Computed values

HSE06 on r2SCAN geometries run on amorphous Ga2O3, Ga atom (bonded to 4 O; 3.60 Å from the defect) at interstitial H (charge -1; as H on metal; nearest metals Ga at 1.6 Å, Ga at 2.5 Å, Ga at 3.0 Å, Ga at 3.2 Å and Ga at 3.3 Å) (remark: such values missed their lab check; a learned potential made the glass; usually not the lowest form at this charge; includes a lasting rearrangement of the glass) finished: ⁷¹Ga QCC (C_Q) = 9.2 MHz
r2SCAN with semicore states run on amorphous GaZnO_x (Ga/Zn = 1/1), Ga atom (bonded to 4 O at 1.82 to 1.85 Å), defect-free, quenched sample 8 (remark: such values missed their lab check; a learned potential made the glass; the sign means little, as η is near 1) finished: ⁷¹Ga QCC (C_Q) = -13.5 MHz
LAK on r2SCAN geometries run on amorphous In-Ga oxide (In:Ga = 1:5), Ga atom (bonded to 5 O; 3.39 Å from the defect) at an O vacancy holding one H (charge -1; as H on metal; the missing O was bonded to 3 Ga; nearest metals Ga at 1.8 Å, Ga at 1.8 Å, Ga at 2.6 Å, Ga at 3.4 Å and Ga at 3.5 Å) (remark: such values missed their lab check; a learned potential made the glass; metals trap two of the electrons, and in HSE06 such forms are almost never as stable as charge +1; includes a lasting rearrangement of the glass) finished: ⁷¹Ga QCC (C_Q) = 28.4 MHz
HSE06 on r2SCAN geometries run on amorphous In-Ga-Zn oxide (In:Ga:Zn = 2:3:1), Ga atom (bonded to 4 O; 2.30 Å from the defect) at interstitial H (charge -1; as a hydroxyl; nearest metals Ga at 2.3 Å, In at 2.8 Å, In at 2.8 Å, In at 2.9 Å and Ga at 2.9 Å) (remark: such values missed their lab check; a learned potential made the glass; metals trap two of the electrons, and in HSE06 such forms are almost never as stable as charge +1; includes a lasting rearrangement of the glass) finished: ⁷¹Ga QCC (C_Q) = -15.7 MHz
r2SCAN meta-GGA run on amorphous GaZnO_x (Ga/Zn = 2/1), Ga atom (with a share of the trapped electrons; neighbours O at 1.83, 1.89 and 1.90 Å; nearest metal Ga at 2.47 Å; 1.27 Å from the defect) at an O vacancy with one H 3.5 Å away (charge -1; as H on metal; the missing O was bonded to 2 Ga and 1 Zn; the metals nearest to the vacant site are Ga at 1.3 Å, Ga at 1.8 Å, Zn at 2.1 Å, Ga at 3.2 Å and Ga at 3.5 Å) (remark: such values missed their lab check; a learned potential made the glass; metals trap two of the electrons) finished: ⁷¹Ga QCC (C_Q) = 18.5 MHz, quadrupolar asymmetry parameter ηQ = 0.27
HSE06 on r2SCAN geometries run on amorphous phase of In-Ga-Zn-O with 3:2:1 cation stoichiometry, Ga atom (bonded to 4 O; 3.98 Å from the defect) at an O vacancy holding one H (charge +1; as H on metal; the missing O was bonded to 1 In, 1 Ga and 1 Zn; nearest metals Ga at 1.8 Å, In at 2.1 Å, Zn at 2.3 Å, Ga at 3.1 Å and In at 3.7 Å) (remark: such values missed their lab check; a learned potential made the glass) finished: ⁷¹Ga QCC (C_Q) = -18.8 MHz
LAK on r2SCAN geometries run on amorphous phase of In-Ga-Zn-O with 1:4:1 cation stoichiometry, Ga atom (with a share of the trapped electrons; neighbours O at 1.84, 1.92 and 2.01 Å; nearest metal In at 2.61 Å; 2.63 Å from the defect) at interstitial H (charge -1; as a hydroxyl; nearest metals Ga at 2.5 Å, Ga at 2.6 Å, In at 2.8 Å, Ga at 2.8 Å and Ga at 3.6 Å) (remark: such values missed their lab check; a learned potential made the glass; metals trap two of the electrons, and in HSE06 such forms are almost never as stable as charge +1) finished: ⁷¹Ga QCC (C_Q) = -25.1 MHz, quadrupolar asymmetry parameter ηQ = 0.67
HSE06 on r2SCAN geometries run on amorphous InGaO_x (In/Ga = 1/2), Ga atom (bonded to 5 O; 3.28 Å from the defect) at an O vacancy holding one H (charge -1; as H on metal; the missing O was bonded to 3 Ga; nearest metals Ga at 1.9 Å, Ga at 2.1 Å, Ga at 2.4 Å, Ga at 2.7 Å and Ga at 3.4 Å) (remark: such values missed their lab check; a learned potential made the glass; it may ionize in a larger cell; metals trap two of the electrons, and in HSE06 such forms are almost never as stable as charge +1) finished: ⁷¹Ga QCC (C_Q) = 22.0 MHz
HSE06 on r2SCAN geometries run on amorphous Ga-Zn oxide (Ga:Zn = 1:2), Ga atom (bonded to 4 O; 3.02 Å from the defect) at an O vacancy holding one H (charge +1; as H on metal; the missing O was bonded to 1 Ga and 3 Zn; nearest metals Zn at 1.8 Å, Zn at 1.9 Å, Zn at 2.8 Å, Ga at 3.0 Å and Zn at 3.2 Å) (remark: such values missed their lab check; a learned potential made the glass; includes a lasting rearrangement of the glass) finished: ⁷¹Ga QCC (C_Q) = 17.5 MHz
LAK on r2SCAN geometries run on amorphous GaZnO_x (Ga/Zn = 5/1), Ga atom (bonded to 5 O; to 4 O without the defect; 3.58 Å from the defect) at an O vacancy (charge +2; the missing O was bonded to 2 Ga and 1 Zn; nearest metals Ga at 2.0 Å, Ga at 2.1 Å, Zn at 2.5 Å, Ga at 3.6 Å and Zn at 3.7 Å) (remark: such values missed their lab check; a learned potential made the glass) finished: ⁷¹Ga QCC (C_Q) = 8.8 MHz